DFT results

Calculations on a free-standing 0.8 nm thick (100) film of CuAl2 (I4/mcm) (8 atomic layers, both faces Al-terminated and cut 1.09 Å above the next Al layer, with 3.5 Cl atoms/nm² adsorbed in an ordered layer on the top face) with PBEsol on rescaled r²SCAN geometries (remark: not checked against measurements) yield a surface binding energy per adsorbed Cl atom with respect to ½ Cl₂ (negative if favourable, not ZPE-corrected) of -2.26 eV.